First-principles data

With mBEEF, we obtain for hexagonal tungsten molybdenum selenide (WMoSe₄) (P6̄m2) (ordered, space group P6̄m2, 50% unlike pairs) (remark: doubtful: it includes the strain energy of another functional's geometry) a ΔE_f of -0.5 eV atom⁻¹. Calculations on rhombohedral indium gallium sulfide (InGa₃S₄) (R3m) (at 8 gigapascals) with r2SCAN+D3(BJ) yield a conduction-band effective mass of 0.44 m0. Calculations on SnGe2SSe5 (Cm) (+1.6% biaxial strain in the (001) plane) with HSE06+D3 yield a largest Se–ligand distance in the first coordination shell of 2.704 angstrom and an ε_⊥ (normal to the (001) plane) of -1.219 %. With PBEsol+SOC, we obtain for SrCdYTaO6 (F-43m) (on the lattice of SrMgYTaO6) a calculated energy band gap of 1.4 eV.